{"compound": "amorphous oxide with a metal composition of In:Ga:Zn = 1:1:2", "system": "Zn atom (bonded to 4 O at 1.91 to 2.09 Å), pristine, quenched model 1", "method": "r2SCAN with semicore states", "remark": "such values missed their lab check; a learned potential made the glass; the sign means little, as η is near 1", "⁶⁷Zn NMR quadrupolar coupling parameter C_Q [MHz]": 17.2}
{"compound": "[Ru(NH3)5(OH)]⁺ cation in water", "system": "octahedral, S = 0", "method": "B3LYP-D4/C-PCM with no outer waters", "r(O–H) for the most positive H [angstrom]": 0.968, "ZPE correction [kJ mol⁻¹]": 538.3, "ruthenium coordination number (CN)": 6}